Compound; Symmetry; System; Method; Result
Na2PtI6; R-3; 2D form, 1 layer; HSE06+D3(BJ); IP 7.0 eV
Rb2LiAlH6 (110); Fm-3m; 8.4 Å film; HSE06; calculated lowest direct band-gap energy E_dir 2.963 eV